Computed values

1. transition state for the protolysis reaction AlH(CH₃)₂ + HN(CH₃)₂ → Al(N(CH₃)₂)(CH₃)₂ + H₂ in the gas phase, reaction path with spin multiplicity 1: ωB97X-D3(BJ) breaking Al–H bond length 1.87 angstrom, Mayer bond order of the breaking Al–H bond 0.43, breaking H–N bond length 1.43 angstrom, Mayer bond order of the breaking H–N bond 0.25, Al···N separation in the nascent bond 1.91 angstrom, MBO of the forming Al–N bond 0.70
2. reactant complex of the gas-phase ligand exchange WH2Cp2 + Al(N(CH3)2)3 → WH(N(CH3)2)Cp2 + AlH(N(CH3)2)2, in the singlet electronic state: ωB97X-D3(BJ) Al–H distance (bond formed in the reaction) 1.90 angstrom, MBO of the Al–H bond that forms in the reaction 0.20
3. transition state of the gas-phase ligand exchange MoH2(EtCp)2 + Al(CH3)3 → MoH(EtCp)2(CH3) + AlH(CH3)2, reaction path with spin multiplicity 1: ωB97X-D3(BJ) Al···H separation in the nascent bond 1.62 angstrom, MBO of the forming Al–H bond 0.67